Task: estimate the DFT (r2SCAN) result for orthorhombic La₆Ag₅Al [Cmmm, orthorhombic].
Answer: electronic density of states at the Fermi level N(EF) 0.81 per eV per atom

Task: estimate the DFT (r2SCAN) result for SrPdZnSb2 [P4/nmm].
Answer: atomic volume 24 A^3/atom

Q: What does DFT (r2SCAN) give for RuIrZnGa [F-43m]?
A: The reflectance at a wavelength of 450 nm is 41 %, the reflectance at a wavelength of 550 nm is 36 %, the reflectance at a wavelength of 633 nm is 39 % and the reflectance at a wavelength of 650 nm is 45 %.

Task: estimate the r2SCAN shifted to the HSE06 gap result for Rb2AgMg2F7 [I4/mmm].
Answer: lowest photon energy with direct absorption coefficient α_dir ≥ 1 μm⁻¹ 6.21 eV, calculated energy difference ΔE (absorption onset minus band gap) 0.78 eV, lowest photon energy with direct absorption coefficient α_dir ≥ 10 μm⁻¹ 7.66 eV, direct optical absorption coefficient α at λ = 589 nm 0.00 per μm and maximum theoretical PV efficiency for a 0.5-micrometer-thick absorber (direct absorption only) 0.0 %

Task: estimate the r2SCAN+U shifted to the HSE06 gap result for triclinic Ca₃Mg₂Fe(CO₃)₆ [P1̄, triclinic].
Answer: n∞ 1.68, optical dielectric constant 2.81, real part of the complex refractive index at 589 nm 1.69, double refraction at long wavelengths 0.193, birefringence (λ = 589 nm) 0.204 and Abbe number 56

Task: estimate the DFT (r2SCAN) result for tetragonal YFe₂As₂ [I4/mmm, tetragonal].
Answer: dNN(Fe–As) 2.46 Å and dNN(Y–As) 3.06 Å

Task: estimate the DFT (r2SCAN) result for tetragonal Zr₅Si₃ [I4/mcm, tetragonal].
Answer: average QTAIM atomic volume of Zr 16.7 Å3 and average QTAIM atomic volume of Si 23.2 Å3

Q: What does r2SCAN+rVV10 give for monoclinic La₃Te₂S [C2/m, monoclinic]?
A: The C44 is 52.8 GPa, the C55 is 53.1 GPa, the C66 is 33.7 GPa, the C15 is -26.5 GPa, the C25 is 27.0 GPa and the C35 is 0.2 GPa.

Task: estimate the DFT (r2SCAN) result for RbCdAsO4 [R-3].
Answer: conduction-band effective mass 0.45 m0

Q: What does r2SCAN+U give for Sr2YbCu2O4Cl2 [I4/mmm]?
A: The size of the Cu NMR quadrupolar coupling CQ is 18.9 MHz, the highest-frequency Cu NQR line is 9.45 MHz, the main component Vzz of the EFG tensor at O is 7.98 ×10²¹ V/m², the asymmetry parameter of the electric field gradient at O is 0.19, the size of the O NMR quadrupolar coupling CQ is 4.94 MHz and the highest-frequency O NQR line is 1.47 MHz.

Q: What does r2SCAN+rVV10 give for rhombohedral BiAuTe₂ [R3̄m, rhombohedral]?
A: The m*_DOS (electrons) is 1.0 m0, the effective conduction band density of states (300 K) is 2.7e+19 cm⁻³, the spacing of the two lowest CBs is 0.73 eV, the hole effective mass mh* is 0.66 m0, the hole density-of-states effective mass is 3.3 m0 and the effective valence band density of states (300 K) is 1.5e+20 cm⁻³.

Q: What does DFT (r2SCAN) give for rhombohedral AmHf(BO₃)₂ [R3̄c, rhombohedral]?
A: The net magnetization is 0.67 T.

Q: What does DFT (r2SCAN) give for gadolinium-155 Mössbauer spectra of tetragonal GdBiV₂O₈ [I4̄m2, tetragonal]?
A: The gadolinium isomer shift δIS (rel. to source in SmPd₃ matrix) is 0.61 mm/s, the Mössbauer quadrupole coupling of gadolinium is 2.20 mm/s, the main component Vzz of the EFG tensor at Gd is 4.99 ×10²¹ V/m² and the asymmetry parameter of the electric field gradient at Gd is 0.00.

Task: estimate the DFT (r2SCAN) result for CrRh5Cu2 [I4/mmm].
Answer: net magnetization 0.14 T and spin polarization at the Fermi level 36 %

Q: What does DFT (r2SCAN) give for tetragonal Ba₂PdZn₄Ga₃ [P4̄m2, tetragonal]?
A: The dNN(Pd–Zn) is 2.59 Å, the dNN(Zn–Ga) is 2.59 Å and the dNN(Ba–Ga) is 3.45 Å.

Task: estimate the DFT (r2SCAN) result for hexagonal CaCu₂Si [P6₃/mmc, hexagonal].
Answer: CIE 1976 lightness 78, CIELAB red-green coordinate a* 6, yellowness (b*) 13 and chroma (C*ab) 14

Q: What does r2SCAN+U+rVV10 give for tetragonal Rb₃MnBr₅ [I4/mcm, tetragonal]?
A: The average spin moment ms per Mn site including the moments it induces is 5 μ_B.

Q: What does r2SCAN+U give for tetragonal NaPu₄Br₁₀ [I4/m, tetragonal]?
A: The calculated bandgap is 0.0 eV.

Task: estimate the r2SCAN+rVV10 result for monoclinic K₂BeCl₄ [P2₁/m, monoclinic].
Answer: effective hole mass parallel to b 0.67 m0, effective mass of holes at an angle of 23° to [101] 36 m0 and effective mass of holes at an angle of 4° to [101̄] 43 m0

Q: What does DFT (r2SCAN) give for tetragonal La₅ZnSn₂ [I4/mcm, tetragonal]?
A: The net magnetic moment μ is 0.1 Bohr magnetons per atom.

Task: estimate the DFT (r2SCAN) result for RhPdZnSn [F-43m].
Answer: Drude plasma frequency 6.64 eV, Fermi-surface rms average of vF 7.21 ×10⁵ m/s and product of electrical resistivity ρ and carrier mean free path λ 8.50 ×10⁻¹⁶ Ω m²

Task: estimate the DFT (r2SCAN) result for monoclinic Ta₅VC₆ [C2/m, monoclinic].
Answer: Drude plasma frequency 3.89 eV, Fermi-surface rms average of vF 4.63 ×10⁵ m/s, product of electrical resistivity ρ and carrier mean free path λ 16.2 ×10⁻¹⁶ Ω m², minimum plasma energy ħω_p 3.38 eV, Drude plasma energy (maximum over directions) 4.34 eV and resistivity × MFP along the best axis 13.5 ×10⁻¹⁶ Ω m²

Task: estimate the DFT (r2SCAN) result for tetragonal CeCoGeH [P4/nmm, tetragonal].
Answer: size of the Ge NMR quadrupolar coupling CQ 20.6 MHz, highest-frequency Ge NQR line 3.42 MHz, main component Vzz of the EFG tensor at H -0.07 ×10²¹ V/m², asymmetry parameter of the electric field gradient at H 0.27, size of the H NMR quadrupolar coupling CQ 0.0047 MHz and highest-frequency H NQR line 0.0039 MHz

Q: What does DFT (r2SCAN) give for hexagonal Ca₃Pd₂Ag₃ [P6̄2m, hexagonal]?
A: The Im ε_inter at ħω = 0.5 eV is 36, the Im ε_inter at ħω = 0.75 eV is 22, the Im ε_inter at ħω = 1 eV is 17, the Im ε_inter at ħω = 1.25 eV is 14, the Im ε_inter at ħω = 1.5 eV is 13 and the Im ε_inter at ħω = 2 eV is 12.

Task: estimate the DFT (r2SCAN) result for hexagonal MoMnGaC [P6̄m2, hexagonal].
Answer: E_f -0.1 eV atom⁻¹

Task: estimate the r2SCAN+rVV10 result for triclinic K₂LiNp₃S₈ [P1, triclinic].
Answer: S 3p-band center vs. VBM (occupied states) -2.01 eV

Task: estimate the r2SCAN+U result for monoclinic Li₄CuCo₅O₁₂ [C2, monoclinic].
Answer: atomic volume 9 A^3/atom

Task: estimate the r2SCAN+U shifted to the HSE06 gap result for trigonal RaFeRuO₆ [P312, trigonal].
Answer: real part of the refractive index at 589 nm with the electric field perpendicular to c 3.12 and refractive index along the c axis at 589 nm 2.54

Task: estimate the DFT (r2SCAN) result for tetragonal Mg₂Pt₄Cu₂B [I4/mmm, tetragonal].
Answer: Im ε_inter at ħω = 0.5 eV 77, Im ε_inter at ħω = 0.75 eV 42, Im ε_inter at ħω = 1 eV 23, Im ε_inter at ħω = 1.25 eV 16, Im ε_inter at ħω = 1.5 eV 18 and Im ε_inter at ħω = 2 eV 16

Q: What does DFT (r2SCAN) give for Ta4Mn3Co [Pmmm]?
A: The average imaginary part of the interband relative permittivity (800–2500 nm) is 19.

Q: What does DFT (r2SCAN) give for hexagonal Sc₆CrBi₂ [P6̄2m, hexagonal]?
A: The avg. Bader charge (Sc) is 1.22 e, the avg. Bader charge (Cr) is -3.15 e and the avg. Bader charge (Bi) is -2.07 e.

Q: What does r2SCAN+U give for triclinic Li₂PbPuBr₈ [P1̄, triclinic]?
A: The atomic volume is 33 A^3/atom.